Calculated properties

compound  space group  case  method  remark  result
gas-phase ion-pair dissociation e⁻ + WO2I → WOI⁺ + O⁻ + e⁻  -  -  r2SCAN-D4//ωB97X-D3(BJ)  not checked against measurements  thermochemical threshold energy at 0 K 13.96 eV
Hf(OiPr)4 adsorbed on α-cristobalite SiO2(101) with 2.4 OSiMe3 and 2.4 OH per nm²  -  0.61 intact molecules per nm²  r2SCAN+rVV10  one of several forms of this termination  deformation energy of the surface 0.10 eV; deformation energy of the adsorbate 0.04 eV; interaction energy of the deformed adsorbate and surface -1.01 eV; nonlocal dispersion term of the adsorption energy -0.80 eV
the gas-phase dissociation SiMe2F(NHSiMe3) → SiMeF(NHSiMe3) + CH3  -  -  ωB97M-V//ωB97X-D3(BJ)  not checked against measurements  bond dissociation energy at 0 K 4.16 eV
reaction Mo((CH3)3CN)2(N(CH3)2)2(NH3)* → Mo((CH3)3CN)2(N(CH3)2)2* + NH3* on Mo/N-terminated β-Mo2N(001)  -  -  rev-vdW-DF2  this method missed its lab check; the program warned about an electronic state  activation barrier from the adsorbed reactant 0.51 eV
tetragonal (P42/nmc) HfO2 with Ni on 6.25% of the cation sites and compensating vacancies on 3.12% of the O sites  -  stress-free, one quasi-random Hf30Ni2O62 cell  DFT (PBEsol)  the same calculation in r2SCAN+rVV10 missed its lab check; the tetragonal cell is distorted, and is tetragonal only on average; functionals disagree widely  mean static permittivity (at fixed strain) 35.4; lowest principal static permittivity (at fixed strain) 20.1; middle principal static permittivity (at fixed strain) 32.3; highest principal static permittivity (at fixed strain) 53.9
bare TiN(100)  -  reaction Ru(dmbd)(CO)3 → Ru(CO)3* + dmbd* (Ru(dmbd)(CO)3 = tricarbonyl(2,3-dimethylbutadiene)ruthenium), 1.16 nm² cell, gas at 10 Pa  transition-state theory on optB88-vdW//r2SCAN+rVV10  r2SCAN+rVV10 missed its lab check on sticking probabilities; crowded by its periodic images; from a constrained structure, not a true saddle; with estimated vibrations  log10 of the net rate per site in s⁻¹, ignoring competing reactions (150 °C) 4.2; log10 of the net rate per site in s⁻¹, ignoring competing reactions (250 °C) 4.1; log10 of the net rate per site in s⁻¹, ignoring competing reactions (350 °C) 3.7; log10 of the net rate per site in s⁻¹, ignoring competing reactions (450 °C) 2.6
aqueous Ge-O scission with HCl as the etching species (Ge(OH)3-OGe(OH)3 cluster for GeO2)  -  reactants plus 3 explicit H2O, preformed etchant complex conc. 1 M, associative mechanism  LC-ωPBE-D3(BJ)/SMD//B3LYP-D4  this method missed its lab check; in ωB97M-V/SMD it lies below a neighboring minimum, so is no barrier from that side  Gibbs energy of the first transition state relative to the separated reactants (Ge-Cl forms, 25 °C) 23.4 kJ/mol; Gibbs energy of the second transition state relative to the separated reactants (H transfer, 25 °C) 15.5 kJ/mol
beta-gallium oxide  #12  Si in an interstitial position, chemical potentials referenced to the elemental phases  rev-vdW-DF2 with HSE06 band edges  a lower state may be missing; an unsure finite-size correction; not checked against measurements  formation energy with Fermi level in mid gap -2.15 eV; most stable charge with Fermi level in mid gap 4 e
gaseous Rh(hfac)(CO)2⁻  -  doublet, anion of: dicarbonyl(hexafluoroacetylacetonato)rhodium  ωB97X-D3(BJ)  -  Rh-O distance (center to ligand) 2.025 Å; Rh-C distance (center to ligand) 1.848 Å; C-Rh-C angle 92 degrees; smallest C-Rh-O angle 87 degrees; largest C-Rh-O angle 180 degrees; O-Rh-O angle 93 degrees
copper  #225  decohesion at a (111) layer of tin atoms substituting for copper, tin sheet concentration 4.52/nm², equivalent to 1 in every 4 primitive planar cells, neutral supercell, split at an interlayer distance of 2.06 Å  DFT (r2SCAN)  -  rigid separation energy (at a rigid opening of 0.25 Å) 0.231 J/m²; rigid separation energy (at a rigid opening of 0.45 Å) 0.548 J/m²; rigid separation energy (at a rigid opening of 0.65 Å) 0.871 J/m²; rigid separation energy (at a rigid opening of 0.9 Å) 1.226 J/m²; rigid separation energy (at a rigid opening of 1.4 Å) 1.727 J/m²; rigid separation energy (at a rigid opening of 2.2 Å) 2.087 J/m²
oxygen vacancy near the SiO2/Si(110) interface  -  at a depth of 0.6 Å in amorphous SiO2 from interface 2, 2-fold coordinated by Si  hybrid DFT (HSE06)  one site in one model; one charge is only metastable; this method missed its lab check; includes rebonding  mass-weighted displacement ΔQ between the charge states (+1/0) 14.3 amu^½ Å
dissociation of BFI2⁻ into BFI and I⁻ in the gas phase  -  -  ωB97M-V//ωB97X-D3(BJ)  not checked against measurements  dissociation energy at 0 K 1.26 eV
bare Mo(110) surface  -  reaction C3H10NSi* + H2 → C3H11NSi + H* at a full inhibitor layer of hexamethyldisilazane (bound by SiMe3(NHSiMe3) → SiC3H10N* + SiC3H9*; 1.3 per nm²), surface cell area 1.54 nm²  rev-vdW-DF2//r2SCAN+rVV10  r2SCAN+rVV10 missed its lab check on layers' densities and losses  reaction energy (from the separated reactants to the adsorbed products) -0.35 eV; reaction energy (from the separated reactants to the separated products) 0.81 eV; desorption energy of the gaseous product 1.16 eV
SiH4(ads) → SiH3(ads) + H(ads) on tetragonal MoSi2(112) (Si termination, Si precoverage 16.9 nm⁻²)  -  supercell area of 1.24 nm²  r2SCAN+rVV10//rev-vdW-DF2  the same calculation in rev-vdW-DF2 missed its lab check on clean surfaces' barriers; the layer has a lower arrangement that the search missed; the surface itself rearranges; counts from the reactant's rearranged layer; it binds differently on the clean surface  energy of the transition state less that on the clean surface, both relative to the gas 0.00 eV
SiO2/Si3N4  -  N atom (bonded to 1 H at 1.01 Å and 2 Si at 1.71 to 1.75 Å; 5.1 Å from the defect's centre; 2.9 Å into the amorphous Si3N4 from the interface) at an N vacancy (charge 0; spin moment 1 μB; 5.8 Å into the amorphous Si3N4 from the interface) in a stack  HSE06 ΔSCF  atoms' shifts narrowly missed their lab check; one small model of the interface; the mean of any spin-split line; atoms move off their sites  core-level N 1s binding-energy shift (relative to the same atom without the defect) 0.12 eV
dissociation of adsorbed CH3C(O)CC(CH3)O into adsorbed CH3CCC(CH3)O and adsorbed O on the Ru/Si-terminated (110) surface of CsCl-type RuSi  -  -  optB88-vdW//rev-vdW-DF2  not checked against measurements  reaction energy (each species adsorbed separately) 0.05 eV